Crystal	Space group	Method	Remark	Energy of mixing from Ge2C and Sn2C in the I-4m2 structure [meV/atom]
SnGeC	F222, #22	DFT (LDA)	doubtful: the cell and its end members may not have kept one structure	79.72